DFT results

## Li7Si2 (Fm-3m)
DFT (r2SCAN) results
formation energy per atom: 0.17 eV per atom

## YBiBr6 (R3), temperature: 300, bands: hse06, carriers: holes, doping: 19
r2SCAN's bands fitted to HSE06's (with spin-orbit coupling) results
E_CBM − E_VBM of the bands used (HSE06+SOC): 3.31 eV